First-principles data

An H atom (neighbours Zn at 1.72 Å (which has 4 O), In at 2.13 Å (6 O); nearest O at 2.17 and 2.52 Å) with the most spin in its sphere at interstitial H (charge 0; as H on metal; nearest metals Zn at 1.7 Å, In at 2.1 Å, In at 2.7 Å, In at 3.1 Å and Ga at 3.3 Å) in InGaZnO4 in the amorphous phase was studied in r2SCAN meta-GGA (remark: a learned potential made the glass; the structure isn't a minimum in HSE06; this form is never the stable one in HSE06), where its isotropic ¹H HFCC equals 765 MHz, its smallest-magnitude principal value of the ¹H hyperfine tensor equals 764 MHz, its principal value of A(¹H) with the second-largest magnitude equals 764 MHz and its largest-magnitude principal value of the ¹H hyperfine tensor equals 768 MHz.